With HSE, we obtain for rhombohedral HfZr₃Fe₈ (R3m, #160) a computed bandgap of 0.00 eV.
With r²SCAN, we obtain for hexagonal Y₃NiGa₅ (P-62m, #189) a Ga 4p orbital occupancy per atom of 2.3 and a centre of gravity of the occupied Ga 4p states with respect to the Fermi energy of -2.88 eV.
Calculations on PuOSe (P4/nmm) with r²SCAN (remark: One compound that might be among its lowest competing phases, Pu3O3Se2 (structure by analogy, space group Pnma, with 32 atoms in its primitive cell), went uncalculated, so the energy above the hull may be too low) yield an E_hull of 0.0 meV atom⁻¹.
With r²SCAN, we obtain for orthorhombic ThNi (Pnma, #62) a Th 6d orbital occupancy per atom of 3.0, a centre of gravity of the occupied Th 6d states with respect to the Fermi energy of -2.26 eV, a Th 5f orbital occupancy per atom of 0.5, a centre of gravity of the occupied Th 5f states with respect to the Fermi energy of -1.69 eV, a Ni 3d orbital occupancy per atom of 8.8 and a centre of gravity of the occupied Ni 3d states with respect to the Fermi energy of -2.25 eV.
Calculations on tetragonal Ti₃InGa₂ (P4/mmm, #123) with r²SCAN yield an unscreened intraband plasma energy of 4.24 eV, a lowest unscreened intraband plasma energy over electric-field directions of 2.41 eV, an energy of the lowest-lying plasmon of 14.86 eV, a solar-weighted absorptance of an optically thick sample of 47 %, a light transmittance τ_v of a 10 nm layer of 27 % and a hyperbolic spectral bandwidth Δ(ħω) of 0.00 eV.
Calculations on rhombohedral Sc₄RuPd₂In (R-3m, #166) with r²SCAN yield a volume of 18.6 Å^3/atom.
Calculations on Sc4Ru2PdSn (R-3m) with r²SCAN yield a Pd quadrupolar coupling constant C_Q (absolute value) of 25.6 MHz, a highest-frequency Pd NQR line of 7.69 MHz, an EFG tensor eigenvalue V_zz for Sn of 0.12 ×10²¹ V/m² and a η of the EFG at Sn of 0.00.
With r²SCAN, we obtain for orthorhombic YNi₂Zn₁₀ (Cmcm, #63) a formation energy of -0.28 eV atom⁻¹.